DFT results

cesium lithium indium chloride (Cs2LiInCl6) [Fm-3m] by vdW-DF-cx -> incompressibility 26 GPa
Tl2O2ClBr [Pmm2] by MACE-MPA-0+D3(BJ) (machine-learned potential) -> incompressibility 22 GPa
ordered In0.875Al0.125N [Amm2] by PET-MAD-S 1.6 (machine-learned potential) -> incompressibility 145 GPa
ThSeF2 [Pmmn] by DFT-PBEsol -> incompressibility 115 GPa
lead lanthanum tantalum oxide (Pb2LaTaO6) [R-3] by DFT-PBEsol -> incompressibility 105 GPa
TeAsBr [P3m1] by rev-vdW-DF2 -> incompressibility 29 GPa
PbSiTeO6 [P-6c2] by MACE-MPA-0 (machine-learned potential) -> incompressibility 103 GPa
Ta2Re intermetallic [I4/mmm], on the lattice of Ta2Cr by DFT-PBEsol -> incompressibility 341 GPa
niobium chromium molybdenum boride (Nb4CrMoB4) [P4/m] by DFT-PBEsol -> incompressibility 278 GPa
VRu2Ga [P42/mmc] by PET-MAD-S 1.6 (machine-learned potential) -> incompressibility 210 GPa
ScMn3Pt12 intermetallic [P4/mmm] by MACE-MPA-0 (machine-learned potential) -> incompressibility 223 GPa
SbInF6 [R-3] by GAM (remark: doubtful: it relaxed to a cell whose proportions differ from the given one's by over 8%) -> incompressibility 13 GPa
TiCoIrAl intermetallic [P4222], on the lattice of TiCoNiAl by DFT-PBEsol -> incompressibility 287 GPa
Fe2InN [P63/mmc] by SevenNet-0 (machine-learned potential) -> incompressibility 59 GPa
manganese gallium germanide (Mn5Ga2Ge) [I-4m2] by PET-OMat-S (machine-learned potential) (remark: not the ground state) -> incompressibility 142 GPa
Ta9Cu intermetallic [Cmmm] by PET-OMat-S (machine-learned potential) -> incompressibility 184 GPa
hafnium platinum nickel germanide (Hf2PtNiGe2) [R3m], on the lattice of Ti2PtNiGe2 by DFT-PBEsol -> incompressibility 241 GPa
FeCo9Pt2 intermetallic [P3m1] by DFT-PBEsol -> incompressibility 240 GPa
MnCo2Zn intermetallic [Fm-3m] by DFT (r2SCAN) -> incompressibility 135 GPa
Sc5Ag4Sn [P4/mmm] by DFT-PBEsol -> incompressibility 88 GPa
CoPd3Sn4 [P-3m1] by DFT (r2SCAN) -> incompressibility 122 GPa
SrAgTeBr [P4/nmm] by PET-OMat-S (machine-learned potential) -> incompressibility 30 GPa
potassium uranium fluoride (KUF6) [R-3] by SevenNet-0 (machine-learned potential) -> incompressibility 14 GPa
TaW2Co intermetallic [Fm-3m] by PET-OMat-S (machine-learned potential) (remark: not the ground state) -> incompressibility 222 GPa
tantalum niobium tungsten carbide (TaNb2WC4) [R3m] by DFT (r2SCAN) -> incompressibility 334 GPa
Sr2AsBr [R-3m], on the lattice of Sr2AsCl by SevenNet-l3i5 (machine-learned potential) -> incompressibility 38 GPa
TiW3S4Se4 [P3m1] by r2SCAN+D3(BJ) -> incompressibility 54 GPa
RhSeBr [P3m1], on the lattice of RhTeBr by r2SCAN+rVV10 -> incompressibility 14 GPa
magnesium aluminum tin oxide (MgAl2SnO6) [R3] by SevenNet-l3i5 (machine-learned potential) -> incompressibility 180 GPa
FeCo2Pt3 intermetallic [Cm] by MACE-MPA-0 (machine-learned potential) (remark: doubtful) -> incompressibility 212 GPa
Ti5Cu3Ga2 intermetallic [P3m1] by PET-OMat-S (machine-learned potential) -> incompressibility 93 GPa
CaPdAl6 intermetallic [P4/mmm] by PET-OMAD-S (machine-learned potential) -> incompressibility 73 GPa